Computed values

tetragonal SrSnSb (#129) / r²SCAN+rVV10 / real permittivity ε′ at 633 nm: 4.9 / imaginary part of the dielectric constant at a wavelength of 633 nm: 10
tetragonal Pd6SnBi (#123) / r2SCAN / real permittivity ε′ at 633 nm: -8.8 / imaginary part of the dielectric constant at a wavelength of 633 nm: 37
hexagonal CaSnB (#187) / r2SCAN / real permittivity ε′ at 633 nm: 5.4 / imaginary part of the dielectric constant at a wavelength of 633 nm: 5.0
Hf5Sn3O (P63/mcm) / r2SCAN / real permittivity ε′ at 633 nm: 9.4 / imaginary part of the dielectric constant at a wavelength of 633 nm: 20
orthorhombic HfRhGa2 (#63) / r2SCAN / real permittivity ε′ at 633 nm: -1.1 / imaginary part of the dielectric constant at a wavelength of 633 nm: 17
monoclinic La6IrPt5 (#12) / r2SCAN / real permittivity ε′ at 633 nm: -8.5 / imaginary part of the dielectric constant at a wavelength of 633 nm: 28
rhombohedral Sc4Rh2PtGa (#166) / r2SCAN / real permittivity ε′ at 633 nm: -3.4 / imaginary part of the dielectric constant at a wavelength of 633 nm: 7.1
monoclinic PtSbTe4 (#10) / r²SCAN+rVV10 / real permittivity ε′ at 633 nm: -2.8 / imaginary part of the dielectric constant at a wavelength of 633 nm: 32